Simulation summary

[PBEsol] AlBN2 [P3m1], (11-20) surface, 10.0 Å film: theoretical bandgap energy = 2.59 eV
[LDA] AlGaMgO4 [R3m], (11-20)-oriented surface, 6.3-Å-thick slab (remark: doubtful: it includes the strain energy of another functional's geometry): surface energy γ = 1.36 J m⁻²
[PBEsol] vacancy-ordered double perovskite cesium hexabromostannate [Fm-3m], Se_Br, dopant: Se, 4.17%: length of lattice vector a = 10.79 Å, average nearest-neighbor distance at the doped site = 2.572 Å, per-atom volume change ΔV/V_0 = -0.430 %
[PBE] MnPtAs [F-43m]: net magnetization = 1.33 μ_B/atom
[PBEsol] W2MoTe2SSe3, sheet (remark: doubtful): EA = 3.51 eV
[PET-OMat-S (machine-learned potential)] ordered Cd0.75Hg0.25Te [Cm]: mean atomic volume = 36.5 Å^3/atom
[PBE] BiSb [R3m], (11-20) surface, 11.2 Å film: surface energy γ = 0.38 J m⁻²
[PBE0@PBE] Cd2As2O7, (110) film, about 11 Å thick: theoretical E_g (direct) = 4.786 eV
[optB86b-vdW] SiGe7 [Amm2], Al substituting for Ge (site 4 of 5), 1 in 28 (remark: doubtful: it includes the strain energy of another functional's geometry): substitutional energy = 0.08 eV
[PBE] CoNiSi4 [I41/amd], (110)-oriented surface, 3.8-Å-thick slab: average nearest-neighbor distance = 2.304 Å, separation of the film's two opposite outermost atomic planes = 2.099 Å, minimum atomic pair distance r_min = 2.292 Å
[PET-OMat-S (machine-learned potential)] zinc indium sulfide (ZnIn2S4), V_Zn (q = 0) in a sheet, 28-atom supercell, referenced to the pure elements: energy of formation = 3.86 eV
[PBEsol] ordered PtGe0.25Si0.75 [Pm]: DOS near E_F (about ±0.4 eV) = 0.262 states/eV per atom
[PBEsol] ordered In0.5Ga0.5P0.5As0.5 [P3m1]: mean atomic volume = 24.0 Å^3/atom
[PBE] NiFe [R-3m], (10-10)-oriented surface, 5.1-Å-thick slab: average nearest-neighbor distance = 2.449 Å, separation of the film's two opposite outermost atomic planes = 4.201 Å, minimum atomic pair distance r_min = 2.430 Å
[PBE] Sb2Se2Te, Br substituting for Te in a sheet, under +1.5% of biaxial strain in its plane, 1 in 7 (remark: doubtful): E_vac − E_F = 4.03 eV
[PBE] nickel monoaluminide (NiAl), (110) film, approximately 8 Å thick, with Cu on the outermost Al sites: theoretical bandgap energy = 0.00 eV
[LDA] TiMoS2Se2 [P3m1], P substituting for Se (next to 3 Ti), 1 in 8: DOS near E_F (about ±0.4 eV) = 0.319 states/eV per atom
[PBEsol] AlCu [P4/mmm], (110) surface, 11.8 Å film: E_vac − E_F = 4.56 eV
[PBEsol] AuCu2Bi3 [P-3m1], Li_Cu (next to 2 Au and 6 Bi), dopant: Li, 8.33%: length of lattice vector a = 4.426 Å, cell parameter along the c axis = 15.72 Å, average distance from the dopant site to its 8 nearest neighbors = 2.824 Å, per-atom volume change ΔV/V_0 = 0.200 %
[GFN1-xTB (tight binding)] ordered Ge0.75Si0.25 [P-1]: theoretical widest DOS gap near the Fermi level E_F = 0.212 eV, theoretical HOMO-LUMO gap = 0.212 eV
[PET-MAD-S 1.6 (machine-learned potential)] hexagonal tantalum disilicide: formation energy from the elements = -0.46 eV per atom; vs measured: formation enthalpy = -117 kJ/mol (298 K)
[LDA] Sr4HfZr3O12 [P4/m] (remark: doubtful: it includes the strain energy of another functional's geometry): formation energy referenced to the I4/mcm phases of SrHfO3 and SrZrO3 = -0.042 meV atom⁻¹
[PBEsol] RhSi [P21/c], (010) surface, 4.6 Å film (remark: doubtful: it includes the strain energy of another functional's geometry): surface energy γ = 2.07 J m⁻²
[PBEsol] disilicon dinitride oxide (Si2N2O) [Cmc21], Ga_Si, dopant: Ga, 8.33% (remark: doubtful): total spin magnetic moment of the cell = 0.174 Bohr magnetons, largest on-site spin moment = 0.028 Bohr magnetons
[PBE] geikielite (magnesium titanate) [R-3], (0001)-oriented surface, 13.9-Å-thick slab: IP = 5.87 eV
[PBE] arsenic (As), (11-20) film, approximately 10 Å thick, with P on the outermost As sites: average nearest-neighbor distance = 2.294 Å, separation of the outermost nuclei along the surface normal = 7.027 Å, distance from a substituted site to the nearest host atom in the film = 2.447 Å
[PBE] Cr2VAs2I2 [C2/m]: DOS near E_F (about ±0.2 eV) = 0.237 states/eV per atom, spin polarisation near the Fermi level = 88.99 %, largest on-site spin moment = 3.694 Bohr magnetons
[r2SCAN] HfZr2Ti3N6 [P1], V_N (q = 0) (next to 1 Hf, 3 Ti and 2 Zr), 36-site supercell: mean outward displacement of first-shell atoms from the defect site = 0.075 Å, max. displacement of host atoms = 0.159 Å
[MACE-MPA-0 (machine-learned potential)] Zr4C3N [R-3m], B_N, site fraction 1/4: substitutional energy = 2.94 eV
[r2SCAN] TiTaSi2 [R-3m], Zr_Ta, dopant: Zr, 25%: DOS near E_F (about ±0.4 eV) = 0.479 states/eV per atom
[PBE0@PBE] ordered InSe0.5S0.5 [Pmn21], (100)-oriented surface, 8.2-Å-thick slab: theoretical bandgap energy = 2.83 eV
[PBEsol] ScNi2 [Fd-3m], Ti substituting for Sc, 1 in 8: DOS near E_F (about ±0.4 eV) = 0.865 states/eV per atom